Relaxed structures from a DFT study of the recoil ejection of NH from the surface of AlN(10-10), with one F on each top Al and one H on each top N

They can include metastable forms, forms that only their symmetry keeps from distorting, and reference structures, such as a clean host or a free molecule. Many lattices were held, and may come from another functional. Learned potentials proposed many of the starting structures, and made any amorphous part.

A slab (48 Al, 12 F, 12 H and 48 N atoms), relaxed in RPBE with the first 60 atoms held:
120
Lattice="10.556 0 0 -4.6853 8.7729 0 0 0 26.1" pbc="T T F"
F 1.662 0.183 2
F 4.399 1.645 2
F 7.137 3.107 2
F -0.681 4.57 2
F 2.057 6.031 2
F 4.794 7.494 2
H 8.136 1.237 2.637
H 0.318 2.699 2.637
H 3.056 4.161 2.637
H 5.794 5.623 2.637
H -2.025 7.085 2.637
H 0.713 8.548 2.637
Al 1.38 0.71 3.552
N 8.307 0.917 3.597
Al 4.118 2.172 3.552
N 0.489 2.379 3.597
Al 6.856 3.635 3.552
N 3.227 3.841 3.597
Al -0.962 5.097 3.552
N 5.964 5.304 3.597
Al 1.775 6.559 3.552
N -1.854 6.766 3.597
Al 4.513 8.021 3.552
N 0.884 8.228 3.597
Al 6.636 0.751 4.45
N 3.015 0.944 4.467
Al -1.182 2.213 4.45
N 5.753 2.406 4.467
Al 1.556 3.675 4.45
N -2.066 3.868 4.467
Al 4.294 5.137 4.45
N 0.672 5.33 4.467
Al -3.524 6.599 4.45
N 3.41 6.792 4.467
Al -0.787 8.061 4.45
N -4.408 8.254 4.467
N 6.924 0.213 6.236
N -0.895 1.675 6.236
N 1.843 3.137 6.236
N 4.581 4.599 6.236
N -3.237 6.062 6.236
N -0.5 7.524 6.236
Al 0 0 6.25
Al 2.738 1.462 6.25
Al 5.476 2.924 6.25
Al -2.343 4.386 6.25
Al 0.395 5.848 6.25
Al 3.133 7.311 6.25
Al 5.278 0.001 7.14
Al 8.015 1.463 7.14
Al 0.197 2.925 7.14
Al 2.935 4.387 7.14
Al 5.673 5.849 7.14
Al -2.146 7.311 7.14
N 1.646 0.213 7.15
N 4.383 1.675 7.15
N 7.121 3.137 7.151
N -0.697 4.6 7.151
N 2.041 6.062 7.15
N 4.778 7.524 7.15
Al 1.373 0.723 8.972
N 8.292 0.945 8.957
Al 4.111 2.185 8.972
N 0.474 2.407 8.957
Al 6.849 3.647 8.972
N 3.212 3.869 8.957
Al -0.97 5.109 8.972
N 5.95 5.331 8.957
Al 1.768 6.572 8.972
N -1.869 6.793 8.957
Al 4.506 8.034 8.972
N 0.869 8.256 8.957
Al 6.653 0.72 9.892
N 3.015 0.943 9.906
Al -1.165 2.181 9.892
N 5.753 2.406 9.906
Al 1.573 3.645 9.892
N -2.065 3.867 9.907
Al 4.31 5.106 9.892
N 0.672 5.33 9.906
Al -3.508 6.568 9.892
N 3.41 6.792 9.906
Al -0.77 8.031 9.892
N -4.408 8.254 9.906
Al -0.005 0.01 11.714
N 6.923 0.215 11.704
Al 2.732 1.472 11.713
N -0.895 1.677 11.705
Al 5.47 2.936 11.714
N 1.842 3.139 11.704
Al -2.348 4.396 11.714
N 4.58 4.602 11.704
Al 0.39 5.858 11.714
N -3.238 6.063 11.705
Al 3.128 7.322 11.714
N -0.5 7.526 11.705
N 1.659 0.188 12.603
N 4.397 1.651 12.602
N 7.135 3.112 12.603
N -0.684 4.574 12.603
N 2.054 6.037 12.602
N 4.792 7.499 12.603
Al 8.03 1.436 12.654
Al 0.212 2.898 12.654
Al 2.949 4.361 12.654
Al 5.687 5.822 12.654
Al -2.131 7.284 12.654
Al 0.607 8.747 12.654
H 1.483 0.519 13.566
H 4.22 1.98 13.566
H 6.958 3.443 13.567
H -0.86 4.905 13.566
H 1.878 6.367 13.566
H 4.616 7.829 13.567
F 8.303 0.924 14.242
F 0.485 2.386 14.242
F 3.222 3.851 14.243
F 5.96 5.311 14.242
F -1.858 6.773 14.242
F 0.88 8.237 14.243
